Computed values

Task: estimate the DFT (PBEsol) result for InSc5N6 in Cm (lattice fixed to that of InGa5N6) (remark: doubtful: a control may not isolate what it is meant to, or may not be quite as described).
Answer: computed E_gap 0.38 eV

Task: estimate the DFT (PBEsol) result for ordered Si0.5Sn0.5 in Pmma (biaxial ε∥ = -1.2%, (100) plane).
Answer: longest center-to-vertex distance in the Si coordination polyhedron 2.568 Å and out-of-plane strain normal to (100) 0.720 %

Q: What does DFT (PBEsol) give for ScAlGaN3 in P3m1 (remark: without LO-TO splitting)?
A: The highest-frequency Γ mode without LO–TO splitting is 701 1/cm.

Task: estimate the DFT (PBEsol) result for AuCu3-type ThSn3 in Pm-3m (biaxial ε∥ = -1%, (001) plane).
Answer: lowest optical phonon frequency at Γ (imaginary shown as negative) 77.37 1/cm